rhombohedral BaMgAu2 in R-3m was studied in r2SCAN (remark: without LO-TO splitting), where its highest-frequency Γ mode without LO–TO splitting equals 245 cm^-1.

Within LDA, tetragonal LaAgO in P4/nmm (remark: without LO-TO splitting) is found to have a highest-frequency Γ mode without LO–TO splitting of 459 cm^-1.

Within r2SCAN+D3(BJ), rhombohedral Al2GaAs3 in R3 (remark: without LO-TO splitting) is found to have a highest-frequency Γ mode without LO–TO splitting of 368 cm^-1.

rhombohedral AuAgCl6 in R-3 (biaxial ε∥ = -1.5%, (0001) plane) was studied in r2SCAN (remark: without LO-TO splitting), where its highest-frequency Γ mode without LO–TO splitting equals 310 cm^-1.

Within rVV10, HgPtCl6 in C2/m (+3% uniaxial strain along [001], other dimensions held) (remark: without LO-TO splitting) is found to have a highest-frequency Γ mode without LO–TO splitting of 304 cm^-1.

Within r2SCAN, triclinic CdInGaTe2S2 in P1 (remark: without LO-TO splitting) is found to have a highest-frequency Γ mode without LO–TO splitting of 323 cm^-1.

orthorhombic Ir3PtAl4 in Pmmm was studied in HSE06 (remark: without LO-TO splitting), where its highest-frequency Γ mode without LO–TO splitting equals 339 cm^-1.

Within EAM (force field), orthorhombic TaPt in Pmma (ε = +2% along [001], all other strain components zero) (remark: doubtful: it relaxed to a cell whose proportions differ from the given one's by over 8%; without LO-TO splitting) is found to have a highest-frequency Γ mode without LO–TO splitting of 154 cm^-1.

Within PET-OMat-S (machine-learned potential), trigonal YPd2ZnGa2 in P-3m1 (remark: without LO-TO splitting) is found to have a highest-frequency Γ mode without LO–TO splitting of 200 cm^-1.

tetragonal Hf5BN4 in I4/m (at 3 GPa) was studied in PET-OMAD-S (machine-learned potential) (remark: without LO-TO splitting), where its highest-frequency Γ mode without LO–TO splitting equals 679 cm^-1.

Within PBEsol, cubic NbTiMo2 in F-43m (remark: without LO-TO splitting) is found to have a highest-frequency Γ mode without LO–TO splitting of 274 cm^-1.

Within PET-OMat-S (machine-learned potential), SnGe4S2Se3 in R3m (remark: without LO-TO splitting) is found to have a highest-frequency Γ mode without LO–TO splitting of 261 cm^-1.

Within PET-MAD-S 1.6+D3(BJ) (machine-learned potential), orthorhombic Au2HgSiS2Se2 in Fmm2 (remark: without LO-TO splitting) is found to have a highest-frequency Γ mode without LO–TO splitting of 459 cm^-1.

Within PBEsol, cubic ScNi5 in F-43m (biaxial ε∥ = +0.8%, (111) plane) (remark: without LO-TO splitting) is found to have a highest-frequency Γ mode without LO–TO splitting of 405 cm^-1.

Within EAM (force field), monoclinic ordered W0.625Mo0.375 in Pm (remark: without LO-TO splitting) is found to have a highest-frequency Γ mode without LO–TO splitting of 319 cm^-1.

tetragonal K2HgSnSe4 in I-42m (biaxial ε∥ = +3%, (001) plane) was studied in r2SCAN (remark: without LO-TO splitting), where its highest-frequency Γ mode without LO–TO splitting equals 235 cm^-1.

Within r2SCAN+rVV10, Nb3Se2Te4 in P3m1 (at 4 GPa) (remark: without LO-TO splitting) is found to have a highest-frequency Γ mode without LO–TO splitting of 296 cm^-1.

Within r2SCAN+D3(BJ), α-Bi2SeO5 in Aem2 (biaxial ε∥ = +4.5%, (001) plane) (remark: without LO-TO splitting) is found to have a highest-frequency Γ mode without LO–TO splitting of 813 cm^-1.

Within PBEsol, trigonal LaSnSbO6 in P312 (remark: without LO-TO splitting) is found to have a highest-frequency Γ mode without LO–TO splitting of 647 cm^-1.

rhombohedral InGa4P4Sb in R3m was studied in r2SCAN (remark: without LO-TO splitting), where its highest-frequency Γ mode without LO–TO splitting equals 378 cm^-1.

rhombohedral ordered Ga0.6Al0.4Sb in R3m was studied in r2SCAN (remark: without LO-TO splitting), where its highest-frequency Γ mode without LO–TO splitting equals 329 cm^-1.

CaCu2SiSe4 in I-42m was studied in r2SCAN (remark: without LO-TO splitting), where its highest-frequency Γ mode without LO–TO splitting equals 411 cm^-1.

TlInZnSiTe4 in I222 (+1.5% uniaxial strain along [100]) was studied in LDA (remark: without LO-TO splitting), where its highest-frequency Γ mode without LO–TO splitting equals 331 cm^-1.

tetragonal ZrInZn2 in P4/mmm was studied in PBEsol (remark: without LO-TO splitting), where its highest-frequency Γ mode without LO–TO splitting equals 220 cm^-1.